Formula & Symmetry & Case & Functional & Result \\
\hline
B2 CoAl & Pm-3m & (111) surface, no spin & GGA-PBE & surface formation energy 2.58 J m-2 \\
GaAlAsP & P3m1 & - & r2SCAN+rVV10 & total magnetic moment per atom 0.00 μB/atom \\
Ti3Nb3Ni4Si6 & Cm & no spin & r²SCAN & ΔE_f -0.79 eV per atom \\
negatively charged NV center in cubic SiC strained by (−1.5%, −1.5%, 0%) & - & - & VASP (PBE, k-mesh) & zero-phonon line 1.052 eV; Huang-Rhys factor S 1.42; τ_rad 77.1 ns \\